ordered W0.5Mo0.5O2 [P-6m2, no. 187] / LDA (VWN) / hole effective mass (harmonic mean over directions) 0.479 m_e
ordered Cd0.25Mg0.75S0.25Se0.75 [R3m, no. 160] / PBEsol / hole effective mass (harmonic mean over directions) 0.467 m_e
GaBP2 [R3m, no. 160], (0001)-plane biaxial strain: +1.6% / WC / hole effective mass (harmonic mean over directions) 0.247 m_e
metatelluric acid [P2_12_12_1, no. 19] / rev-vdW-DF2 (remark: doubtful) / hole effective mass (harmonic mean over directions) 5.166 m_e